We ran RPBE ΔSCF on r2SCAN+rVV10 geometries on an O atom (in CO; bonded to C) of the adsorbed product of the step Mo(CO)6 → Mo(CO)5* + CO* on bare Al(111) surface (coverage 0.91 per nm²) (remark: its lab check passed, but had no case like this; the product may have lower forms) and found that its binding energy E<sub>b</sub> of the oxygen 1s level with respect to the Fermi energy after calibration to one experimental line is 532.58 eV.
When an O atom (bonded to H and C) of intact adsorbed EtCOOH on bare Ru(0001) surface (coverage 0.99 per nm²) is calculated with RPBE ΔSCF on r2SCAN+rVV10 geometries (remark: its lab check passed, but had no case like this), the binding energy E<sub>b</sub> of the oxygen 1s level with respect to the Fermi energy after calibration to one experimental line is 533.12 eV.
When a surface O atom (bonded to 2 H and In; donating an H bond to O; 0.2 Å above the adsorbate-free surface's top heavy atom) beside reacted H2S (split into SH (on Zn) and H (on O)) on amorphous InGaZnO<sub>4</sub> with a surface OH density of 6.9 nm⁻² (coverage 0.86 per nm²) is calculated with r2SCAN ΔSCF on r2SCAN+rVV10 geometries (remark: its lab check passed, but had no case like this; one small patch, and a learned potential made the glass; the surface is metastable, as it has a lower form; other products may be lower), the binding energy E<sub>b</sub> of the oxygen 1s level with respect to the vacuum level of the surface without adsorbates (calibrated to one measured line) is 538.36 eV, the O 1s binding energy shift relative to the substrate peak is 3.81 eV, the initial-state contribution to the O 1s core-level shift relative to the substrate peak is 1.94 eV and the relaxation contribution to the O 1s chemical shift with respect to the substrate peak is 1.87 eV.
When an O atom (bonded to 2 Al at 1.79 to 1.93 Å and 2 W at 2.25 to 2.27 Å; 1.9 Å into the amorphous Al2O3 from the electrode's outer plane) in a stack of W(110)/a-Al<sub>2</sub>O<sub>3</sub>/W(110) MIM structure with 6.2 added oxygen atoms per nm² is calculated with PBEsol ΔSCF on r2SCAN geometries (remark: atoms' shifts narrowly missed their lab check; one small model of the interface; the stack has a lower, rebuilt form; the oxide's binding energies are probably too high), the binding energy of the oxygen 1s core level from the Fermi energy, calibrated using one experimental line is 531.31 eV.
We ran HSE06 ΔSCF on r2SCAN+rVV10 geometries on an O atom (in C6H20HfN3O3Zr; bonded to H, Hf and Zr) of the adsorbed product of the step Hf-O-H* + Zr(NMe2)4 → Hf-O-Zr(NMe2)3* + HNMe2 (earlier: HfCl4 binds at O-H and loses Cl as HCl, then H2O replaces the grafted group's Cl with OH, releasing HCl (three times)) on α-cristobalite SiO<sub>2</sub>(101) with 4.9 Q³ silanols/nm² (coverage 0.61 per nm²) (remark: its lab check passed, but had no case like this; the product may have lower forms) and found that its binding energy E<sub>b</sub> of the oxygen 1s level with respect to the vacuum level of the surface without adsorbates (calibrated to one measured line) is 537.74 eV and its O 1s binding energy shift relative to the substrate peak is -0.21 eV.
We ran HSE06 ΔSCF on r2SCAN+rVV10 geometries on a surface O atom (bonded to 2 Hf, and to Si of the adsorbate; level with the adsorbate-free surface's top heavy atom) beside intact adsorbed SiCl4 on clean (-111) face of HfO<sub>2</sub> in the monoclinic phase (coverage 0.76 per nm²) (remark: its lab check passed, but had no case like this; at best metastable, as a reacted form is lower) and found that its binding energy E<sub>b</sub> of the oxygen 1s level with respect to the vacuum level of the surface without adsorbates (calibrated to one measured line) is 535.87 eV and its O 1s binding energy shift relative to the substrate peak is 0.38 eV.
When a surface O atom (bonded to Al, and to Si of the adsorbate; 0.5 Å above the adsorbate-free surface's top heavy atom) beside intact adsorbed Si2Cl6 on hydroxylated α-Al<sub>2</sub>O<sub>3</sub>(0001) (15.3 bridging OH/nm²) (coverage 0.73 per nm²) is calculated with HSE06 ΔSCF on r2SCAN+rVV10 geometries (remark: its lab check passed, but had no case like this; partly dissociated, with a bond stretched by over 18%; a bond of the surface opens), the binding energy E<sub>b</sub> of the oxygen 1s level with respect to the vacuum level of the surface without adsorbates (calibrated to one measured line) is 534.62 eV and the O 1s binding energy shift relative to the substrate peak is 0.46 eV.
We ran PBEsol ΔSCF on r2SCAN+rVV10 geometries on an O atom (bonded to 2 O, and to Rh of the surface) of intact adsorbed O3 on bare Rh(111) surface (coverage 1.01 per nm²) (remark: at best metastable, as a reacted form is lower) and found that its binding energy E<sub>b</sub> of the oxygen 1s level with respect to the Fermi energy after calibration to one experimental line is 533.17 eV.
We ran HSE06 ΔSCF on r2SCAN+rVV10 geometries on a surface O atom (bonded to 3 Zr, and to W of the adsorbate; 0.5 Å below the adsorbate-free surface's top heavy atom) beside reacted WF6 (split into F5W (on O and Zr) and F (on Zr)) on clean (-111) face of ZrO<sub>2</sub> in the monoclinic phase (coverage 0.75 per nm²) (remark: its lab check passed, but had no case like this; other products may be lower) and found that its binding energy E<sub>b</sub> of the oxygen 1s level with respect to the vacuum level of the surface without adsorbates (calibrated to one measured line) is 535.84 eV and its O 1s binding energy shift relative to the substrate peak is 0.66 eV.
We ran RPBE ΔSCF on r2SCAN+rVV10 geometries on an O atom (in CO; bonded to C) of reacted Mo(CO)6 (split into C5MoO5 (on Co and Si) and CO (on Co)) on bare CoSi<sub>2</sub>(111) slab whose topmost trilayer is Si–Co–Si (coverage 0.91 per nm²) (remark: its lab check passed, but had no case like this; other products may be lower) and found that its binding energy E<sub>b</sub> of the oxygen 1s level with respect to the Fermi energy after calibration to one experimental line is 531.90 eV.
We ran RPBE ΔSCF on r2SCAN+rVV10 geometries on an O atom (in O4Ru; bonded to Ru, and to 2 Mo of the surface) of reacted RuO4 (split into O3Ru (on Mo) and O (on Mo)) on p(2×1)-O/Mo(110) (0.5 ML, threefold hollow) (coverage 0.89 per nm²) (remark: its lab check passed, but had no case like this; other products may be lower) and found that its binding energy E<sub>b</sub> of the oxygen 1s level with respect to the Fermi energy after calibration to one experimental line is 530.21 eV.
We ran HSE06 ΔSCF on r2SCAN+rVV10 geometries on a surface O atom (bonded to Ti, and to Mo of the adsorbate; 1.1 Å above the adsorbate-free surface's top heavy atom) beside the adsorbed product of the step MoO2Cl* → MoO2* + Cl* (earlier: MoO2Cl2 dissociates at its bond to Cl) on pristine anatase TiO<sub>2</sub>(101) (coverage 0.86 per nm²) (remark: its lab check passed, but had no case like this; the product may have lower forms) and found that its binding energy E<sub>b</sub> of the oxygen 1s level with respect to the vacuum level of the surface without adsorbates (calibrated to one measured line) is 535.92 eV and its O 1s binding energy shift relative to the substrate peak is 0.28 eV.